Calculated properties

We ran r²SCAN on an O atom (bonded to 2 In and 2 Ga; 2.69 Å from the defect) at an O vacancy holding one H (charge -1; as H on metal; the missing O was bonded to 1 In, 1 Ga and 2 Zn; nearest metals Zn at 1.6 Å, Zn at 1.9 Å, Ga at 2.2 Å, In at 2.6 Å and Ga at 3.0 Å) in a-InGaZnO₄ (cooling rate 3 K/ps) (remark: such values missed their lab check; a learned potential made the glass; metals trap two of the electrons, and in HSE06 such forms are almost never as stable as charge +1) and found that its C_Q(¹⁷O) is -3.89 MHz and its EFG asymmetry parameter η is 0.47.